Computed values

r2SCAN+rVV10 run on bare (110) face of molybdenum, reaction Mo(CO)6 → Mo(CO)5* + CO* at a full inhibitor layer of 3-hexyne (bound by hexyne → C6H9* + ½ H2; 3.3 per nm²), less one molecule per cell,, 1.54 nm² of surface per supercell (remark: not checked against measurements; other bonds change too; the inhibitors move aside, over an unknown barrier) finished: energy of the adsorbed products relative to the separated reactants = -3.72 eV
r2SCAN+rVV10 run on bare (0001) face of cobalt, reaction HfCpCl3 → Hf(C5H5)Cl2* + Cl* (HfCpCl3 = trichloro(cyclopentadienyl)hafnium), 0.84 nm² of surface per supercell (remark: not checked against measurements) finished: energy of the adsorbed products relative to the separated reactants = -2.34 eV
HSE06-D3(BJ)//r2SCAN+rVV10 run on amorphous Ta2O5 surface bearing 4.7 OH groups per nm², reaction C2H5O* + H2 → EtOH + H* at a full inhibitor layer of ethanol (bound by EtOH + OH* → C2H5O* + H2O; 4.7 per nm²), 1.27 nm² of surface per supercell (remark: r2SCAN+rVV10 missed its lab check on layers' densities and losses; one patch of a glass that a learned potential made; the slab has a lower form) finished: energy of the adsorbed products relative to the separated reactants = 1.09 eV, ΔE_rxn (separated reactants → separated products) = 1.75 eV, desorption energy of the gaseous by-product = 0.66 eV
rev-vdW-DF2//r2SCAN+rVV10 run on Si0.5Ge0.5(100)-(2×1), with one H on each dimer atom, reaction Si-H* + MoCl5 → Si-Cl* + MoHCl4, 1.22 nm² cell (remark: not checked against measurements; one random arrangement of the alloy) finished: energy of the adsorbed products relative to the separated reactants = -0.68 eV, ΔE_rxn (separated reactants → separated products) = -0.16 eV, desorption energy of the gaseous by-product = 0.53 eV